Task: estimate the evGW0@r2SCAN result for wurtzite-derived beryllium silicon nitride (biaxially strained by +1.6% in the (001) plane, cell otherwise fixed).
Answer: calculated E_g^dir 7.264 eV

Task: estimate the DFT-HSE06 result for monoclinic Cd2K2OSe2 [C2/m] (ε_biax = +3% in the (010) plane).
Answer: distance from oxygen to the furthest atom in its first coordination sphere 2.133 angstrom and perpendicular strain ε_⊥ along the (010) normal -1.255 %

Task: estimate the DFT-r2SCAN result for cubic AlCuNiTi [F-43m].
Answer: E_f -0.51 eV/atom

Task: estimate the DFT (LDA) result for rhombohedral IrAgS2 [R-3m].
Answer: E_f -0.37 eV/atom

Q: What does DFT-PBEsol give for rhombohedral Ca4As2ClI [R-3m]?
A: The minimum optical phonon frequency ω_min at the Γ point (imaginary modes negative) is 44.04 cm⁻¹, the one-third of the trace of the high-frequency dielectric tensor is 6.340, the isotropically averaged refractive index n(λ → ∞) is 2.518 and the birefringence n_∥ − n_⊥ relative to the optic axis is -0.198.

Q: What does DFT-PBEsol give for orthorhombic VWTa2C4 [Cmmm]?
A: The D(E) averaged from about 0.2 eV below to about 0.2 eV above E_F is 0.431 states/eV per atom, the G_H is 225.5 GPa, the VRH Young's modulus is 555.3 GPa, the ν_VRH is 0.231, the speed of sound (longitudinal, polycrystalline) is 7.041 km/s and the polycrystalline shear wave velocity is 4.164 km/s.

Q: What does HLE17 give for BaHfBi2O8 [C2/m] (remark: doubtful)?
A: The hole effective mass (harmonic mean over directions) is 2.986 m_0.

Q: What does HLE16 give for orthorhombic silicon carbide (SiC) [Pnnm] (at 6 GPa)?
A: The calculated band gap E_g is 1.07 eV.
Experiment gives SiC (hexagonal, P63mc) at ambient pressure a band gap of 3.26 eV.

Task: estimate the WC result for orthorhombic NiHfZrSi3 [Amm2].
Answer: D(E) averaged from about 0.2 eV below to about 0.2 eV above E_F 0.594 states/eV per atom

Q: What does DFT-PBEsol give for trigonal zinc silicon nitride (ZnSiN2) [P3m1]?
A: The average volume per atom is 10.4 Å^3/atom.

Task: estimate the vdW-DF3-opt1 result for L12 zirconium trialuminide [Pm-3m].
Answer: D(E) averaged from about 0.2 eV below to about 0.2 eV above E_F 0.461 states/eV per atom and average Fermi velocity 7.056 10⁵ m/s

Q: What does DFT-PBEsol give for monoclinic tungsten diarsenide (WAs2) [C2/m] (ε_biax = +1.2% in the (010) plane)?
A: The D(E) averaged from about 0.2 eV below to about 0.2 eV above E_F is 0.411 states/eV per atom, the energy relative to the unstrained structure is 5.284 meV/atom and the mean in-plane stress σ_∥ (positive = tensile) is 4.005 GPa.

Q: What does DFT-r2SCAN give for tetragonal Li2Rb2SeTe [P4mm]?
A: The electron band mass is 0.28 m_0.

Q: What does DFT-PBEsol give for tetragonal CuLaP [I4_1md]?
A: The single-crystal elastic constant C33 is 209.7 GPa, the single-crystal elastic constant C44 is 69.82 GPa, the direction-averaged ω_p is 2.982 eV, the intraband plasma frequency ω_p (E ∥ ab) is 3.100 eV, the intraband plasma energy for polarisation parallel to the c axis is 2.729 eV and the direction-averaged ρλ is 18.93 10⁻¹⁶ Ω m².

Q: What does DFT (LDA) give for orthorhombic RhTa [Pnma] (remark: doubtful: it includes the strain energy of another functional's geometry)?
A: The E_f is -0.43 eV/atom.

Q: What does LAK give for LaPdSi [P-6m2]?
A: The D(E) averaged from about 0.2 eV below to about 0.2 eV above E_F is 0.667 states/eV per atom and the average Fermi velocity is 4.293 10⁵ m/s.

Q: What does DFT-HSE06 give for trigonal Al4PAsSb2 [P3m1]?
A: The calculated E_g^dir is 0.995 eV.

Task: estimate the DFT-r2SCAN result for Mg4ZnSn [P4/mmm].
Answer: D(E) averaged from about 0.2 eV below to about 0.2 eV above E_F 0.326 states/eV per atom, direction-averaged ω_p 5.150 eV, intraband plasma frequency ω_p (E ∥ ab) 5.251 eV, intraband plasma energy for polarisation parallel to the c axis 4.943 eV, direction-averaged ρλ 16.97 10⁻¹⁶ Ω m² and ρλ figure of merit for basal-plane transport 16.19 10⁻¹⁶ Ω m²

Q: What does DFT-PBEsol give for tetragonal CoAg2SiO4 [I-42m]?
A: The D(E) averaged from about 0.2 eV below to about 0.2 eV above E_F is 0.202 states/eV per atom, the spin polarisation in the vicinity of the Fermi level is -85.71 % and the largest on-site spin moment is 2.453 μB.

Task: estimate the PET-MAD-S 1.6 (machine-learned potential) result for tetragonal W3Nb [P4_2/mmc].
Answer: G_H 99.80 GPa, VRH Young's modulus 259.0 GPa, single-crystal elastic constant C11 387.6 GPa, single-crystal elastic constant C12 118.7 GPa, single-crystal elastic constant C13 130.8 GPa and single-crystal elastic constant C33 385.9 GPa

Task: estimate the DFT-PBEsol result for rhombohedral Zn2Hg2CaS5 [R3m].
Answer: E_f -0.73 eV/atom

Q: What does DFT-HSE06 give for orthorhombic Zn2CdS2Se [C222] (ε_biax = +0.5% in the (001) plane)?
A: The calculated band gap E_g is 1.80 eV.

Q: What does SevenNet-0 (machine-learned potential) give for tetragonal Au4ZrMg2Ge [P4/mmm]?
A: The E_f is -0.44 eV/atom.

Task: estimate the PET-OMAD-S (machine-learned potential) result for rhombohedral Mo2Ta2Nb3 [R-3m].
Answer: single-crystal elastic constant C44 59.05 GPa, ν_VRH 0.380, speed of sound (longitudinal, polycrystalline) 4.594 km/s, polycrystalline shear wave velocity 2.022 km/s and θ_D from elastic constants 265.1 K

Task: estimate the r2SCAN+D3(BJ) result for monoclinic PtSnHf2Se8 [P2/m] (+2.4% uniaxial strain parallel to [100]).
Answer: minimum optical phonon frequency ω_min at the Γ point (imaginary modes negative) -49.01 cm⁻¹

Q: What does DFT-r2SCAN give for monoclinic calcium metaniobate (CaNb2O6) [C2/m]?
A: The density is 4.311 g cm⁻³, the nearest-neighbor distance averaged over all atoms is 1.914 angstrom, the lattice constant a is 9.989 angstrom, the cell parameter along the b axis is 3.816 angstrom, the unit-cell edge length c is 7.228 angstrom and the angle between the a and c axes of the conventional cell is 115.9 deg.
Measurements on CaNb2O6 (Pbcn) find a density of 4.72 g/cm³.

Q: What does DFT-HSE06 give for HgBe3S3Se [R3m] (+2% uniaxial strain along [11-20], other dimensions held)?
A: The calculated E_g^dir is 2.255 eV.

Q: What does DFT-PBEsol give for trigonal Rh2Cu [P-3m1] (with the lattice vectors of IrRh2)?
A: The calculated band gap E_g is 0.00 eV.

Task: estimate the DFT-HSE06 result for tetragonal Zn2CdMgO4 [I-4m2] (ε_biax = +3% in the (001) plane).
Answer: calculated band gap E_g 1.92 eV

Q: What does PET-OMat-S+D3(BJ) (machine-learned potential) give for tetragonal MgKSb [P4/nmm]?
A: The directionally averaged lattice thermal conductivity κ_L at 300 K is 3.745 W/mK, the lattice thermal conductivity perpendicular to the c axis at 300 K is 4.721 W/mK, the κ_L,c(300 K) is 1.794 W/mK and the direction-averaged lattice contribution to the thermal conductivity at 300 K with every element isotopically pure is 3.821 W/mK.

Task: estimate the DFT-r2SCAN result for tetragonal CuNiRu [I4mm].
Answer: phonon-limited in-plane resistivity ρ_ab at 300 K 16.70 uOhm cm, phonon resistivity ρ_ph parallel to c at T = 300 K 25.98 uOhm cm, total EPC strength λ 0.495 and electron mean free path at 300 K 3.905 nm

Q: What does PET-OMAD-S (machine-learned potential) give for monoclinic V2W2Si3Ge [Pm]?
A: The average volume per atom is 14.1 Å^3/atom.